Simulation summary

crystal & case & theory & remark & shift of the onset of the O K-edge absorption (relative to the same atom without the defect) [eV] & shift of the centroid of the O K-edge absorption (relative to the same atom without the defect) [eV] \\
\hline
InGaZnO4 (amorphous, low density, 5.24 g/cm³) & O atom (of a hydroxyl; neighbours Ga at 1.88 Å (which has 4 O), In at 2.17 Å (5 O); H at 0.977 Å; 0.98 Å from the defect) at interstitial H (charge +1; as a hydroxyl; nearest metals Ga at 2.3 Å, Zn at 2.5 Å, In at 2.6 Å, Ga at 2.8 Å and Zn at 3.4 Å) & r2SCAN with a full core hole & such values missed their lab check; a learned potential made the glass; includes a lasting rearrangement of the glass & 1.95 & 0.88 \\